First-principles data

crystal	space group	system	theory	remark	axial ⁹¹Zr hyperfine coupling b (A∥ = a + 2b) [MHz]
monoclinic ZrO<sub>2</sub>	P2<sub>1</sub>/c, #14	Sr<sub>Zr</sub>–Nb<sub>Zr</sub> pair, charge 0, spin 1/2, about C1 symmetry, nucleus: Zr with 7 O at 1.98 to 2.49 Å, 2.1 Å from the atom with the most spin	r²SCAN on HSE06 geometries	this charge is never the stable one; the isotropic part lacks core polarization; in a test radical the isotropic part was over 25% off the all-electron value	-1.00
HfZrO<sub>4</sub>	Pc, #7	W<sub>Hf</sub>–Al<sub>Zr</sub> pair, polar orthorhombic phase, Hf and Zr in alternate (001) planes, charge -3, spin 1, about C1 symmetry, nucleus: Zr with 7 O at 2.06 to 2.45 Å and 1 W at 2.77 Å, 2.77 Å from the atom with the most spin	r²SCAN on HSE06 geometries	hardly checked against measurements for such a metal; the isotropic part lacks core polarization; in a test radical the isotropic part was over 25% off the all-electron value	1.27